According to LDA, SnHf3Cd4O12 (P-1) (uniaxial [001] strain of +1.5%) has a computed minimum vertical band gap of 2.033 eV.
According to r²SCAN+D4, C16H11N3 (P-1) has a computed minimum vertical band gap of 2.043 eV.